We ran r²SCAN+rVV10 on GeCl4 adsorbed on the bare (110) facet of W (coverage 0.88 per nm², reacted: split into GeCl (on W) and 3 × Cl (on W), 3 Ge-Cl bonds opened) and found that its net Bader charge on the adsorbate's original atoms is -2.29 e and its work function change upon adsorption is -0.03 eV.
We ran r²SCAN+rVV10 on F2(ads) on Si0.5Ge0.5(100)-(2×1)-H, with two H per dimer, one on each atom (coverage 0.82 per nm², reacted: split into 2 × F (on Si), 1 F-F bond opened) (remark: one random arrangement of the alloy) and found that its net Bader charge on the adsorbate's original atoms is -1.77 e and its VL shift upon adsorption is 0.19 eV.
When SF4 adsorbed on bare cubic TaN(100), distorted (coverage 0.65 per nm², reacted: split into S (on Ta) and 4 × F (on Ta), 4 S-F bonds opened) is calculated with r²SCAN+rVV10 (remark: the thin slab distorts; the surface is metastable, as it has a lower form), the net Bader charge on the adsorbate's original atoms is -3.42 e and the work function change upon adsorption is 1.36 eV.
We ran r²SCAN+rVV10 on SF6 on unpassivated TiN(100) (coverage 0.86 per nm², reacted: split into SF2 (unbound) and 4 × F (on Ti), 4 S-F bonds opened) and found that its net Bader charge on the adsorbate's original atoms is -2.57 e and its work function change upon adsorption is 2.34 eV.